Simulation summary

monoclinic intermetallic MnAu$_3$Zn [P2$_1$/m, No. 11]
functional: r²SCAN
zz component of the Mn electric-field-gradient tensor in its principal axis system: 0.44 ×10²¹ V/m²

BaPt3AuGa [P-6m2], 197Au Mössbauer spectrum
functional: r²SCAN
electric quadrupole splitting at the gold nucleus: -3.03 mm/s
zz component of the Au electric-field-gradient tensor in its principal axis system: -28.5 ×10²¹ V/m²
η of the EFG at Au: 0.00

rhombohedral gallium vanadium oxide (Ga$_3$VO$_7$) [R3m, No. 160]
functional: r²SCAN
h⁺ polaron eff. mass: 5.9 m_0

GaN (111)A (F$\bar{4}$3m)/4H SiC (0001)B
functional: r2SCAN+rVV10 with HSE06 band edges
valence band offset E$_v$(GaN) − E$_v$(SiC): -1.08 eV
conduction band offset E$_c$(GaN) − E$_c$(SiC): -1.22 eV

tetragonal intermetallic ScVSn [P4/nmm, No. 129]
functional: r2SCAN+SOC
MCA constant: 0.75 MJ/m³
MCA energy: 0.29 meV per magnetic atom

Fm-3m Ag(100) on Pnnm PtGe2(101)
functional: r2SCAN+rVV10
remark: the work of separation and contact potential missed their lab checks
contact potential difference Φ(Ag) − Φ(PtGe$_2$): -0.22 eV

In0.125Al0.8125Ga0.0625N/In0.3125Al0.6875N on GaN(0001)
functional: HSE06+SOC
remark: this method failed a lab check: barrier for holes
valence band offset E$_v$(In$_{0.125}$Al$_{0.8125}$Ga$_{0.0625}$N) − E$_v$(In$_{0.3125}$Al$_{0.6875}$N): -0.230 eV

cubic silver zinc fluoride (AgZnF$_3$) [Pm$\bar{3}$m, No. 221], holes
functional: HSE06+SOC
(PF/τ)_max (300 K): 52 ×10¹⁰ W/(m K² s)
(PF/τ)_max (600 K): 58 ×10¹⁰ W/(m K² s)
(PF/τ)_max (900 K): 56 ×10¹⁰ W/(m K² s)

hexagonal lanthanum osmium chloride (La$_2$Os$_2$Cl) [P6$_3$/mmc, No. 194]
functional: r2SCAN+rVV10
absolute value of the nuclear quadrupole coupling constant of osmium: 185 MHz
highest nuclear quadrupole resonance frequency of osmium: 92.6 MHz

monoclinic iron aluminum silicide (Fe$_8$Al$_2$Si) [C2/m, No. 12]
functional: r2SCAN+SOC
MCA constant: 0.26 MJ/m³
MCA energy: 0.026 meV per magnetic atom
anisotropy field B$_a$: 0.37 T
magnetic hardness parameter κ: 0.33
BH_max limit: 402 kJ/m³

cubic cerium gold antimonide (Ce$_3$Au$_3$Sb$_4$) [I$\bar{4}$3d, No. 220]
functional: r2SCAN+rVV10
zz component of the Au electric-field-gradient tensor in its principal axis system: -2.31 ×10²¹ V/m²
η of the EFG at Au: 0.36
absolute value of the nuclear quadrupole coupling constant of gold: 30.6 MHz
highest nuclear quadrupole resonance frequency of gold: 15.6 MHz

cubic barium calcium rhenium oxide (Ba$_2$CaReO$_6$) [Fm$\bar{3}$m, No. 225]
functional: r²SCAN
Curie temperature T$_C$: 170 K
magnetic transition temperature from mean-field theory (MFT): 273 K
θ$_{CW}$: 273 K
total magnon bandwidth W$_{mag}$: 214 meV

hexagonal Y$_3$CuGeS$_7$ [P6$_3$, No. 173]
functional: r2SCAN+SOC
S (undoped, τ ∝ 1/DOS, 900 K): -768 uV/K

LaCeZn2As2O2 [P4mm]
functional: r²SCAN
absolute value of the nuclear quadrupole coupling constant of zinc: 2.33 MHz
highest nuclear quadrupole resonance frequency of zinc: 0.666 MHz
zz component of the O electric-field-gradient tensor in its principal axis system: -0.54 ×10²¹ V/m²
η of the EFG at O: 0.68
absolute value of the nuclear quadrupole coupling constant of oxygen: 0.335 MHz
highest nuclear quadrupole resonance frequency of oxygen: 0.093 MHz

K3Ir2H9 [P63/mmc]
functional: r²SCAN
zz component of the Ir electric-field-gradient tensor in its principal axis system: -21.8 ×10²¹ V/m²
η of the EFG at Ir: 0.00
absolute value of the nuclear quadrupole coupling constant of iridium: 431 MHz
highest nuclear quadrupole resonance frequency of iridium: 215 MHz

F-43m BN(100) on Pa-3 RuS2(100)
functional: r2SCAN+rVV10 with HSE06 band edges
valence band offset E$_v$(BN) − E$_v$(RuS$_2$): -0.03 eV
conduction band offset E$_c$(BN) − E$_c$(RuS$_2$): 4.02 eV

monoclinic Y$_2$Fe$_2$B$_2$C [C2/m, No. 12]
functional: r2SCAN+SOC
orbital moment μ$_L$ of Fe for b-axis magnetisation: 0.018 μB
orbital contribution to the Fe magnetic moment with spins oriented along [1 0 0.43]: 0.012 μB

LaCu6 [P21/c]
functional: r²SCAN
C$_{55}$: 20.3 GPa
C$_{15}$: 2.6 GPa
C$_{25}$: 3.8 GPa
C$_{35}$: 3.6 GPa

γ-copper(I) bromide [F$\bar{4}$3m, No. 216], r2SCAN-optimized structure
functional: G0W0@HSE06
calculated electronic band gap: 3.11 eV
measured: band gap = 2.94 eV (298 K)

CaNb$_2$O$_6$ (010) (Pbcn)/BiAlO$_3$ (11$\bar{2}$0) (R3c)
functional: r2SCAN+rVV10 with HSE06 band edges
remark: this method missed its lab check
conduction band offset E$_c$(CaNb$_2$O$_6$) − E$_c$(BiAlO$_3$): 0.72 eV

monoclinic intermetallic BaSrPt [C2/m, No. 12]
functional: r2SCAN+rVV10
zz component of the Pt electric-field-gradient tensor in its principal axis system: -1.05 ×10²¹ V/m²
η of the EFG at Pt: 0.04

cubic PtIn$_6$Ge$_2$O$_9$ [Fm$\bar{3}$m, No. 225], $\mathrm{Al_{Ge}}$, growth conditions giving the lowest defect formation energy
functional: r2SCAN with HSE06 band edges
remark: further charges may be stable
formation energy (charge -1, Fermi level at VBM): 1.62 eV

TbPtSb [F-43m], interstitial H
functional: HSE
remark: 4f levels left out
(+/−) transition level above the valence band: 0.21 eV
(+/−) transition level below the conduction band: 0.61 eV

Pb2MnAlO2(BO3)2 [P21/c]
functional: r2SCAN+SOC
MCA constant: 0.13 MJ/m³
MCA energy: 0.14 meV per magnetic atom
anisotropy field B$_a$: 1.2 T
magnetic hardness parameter κ: 1.48
BH_max limit: 15 kJ/m³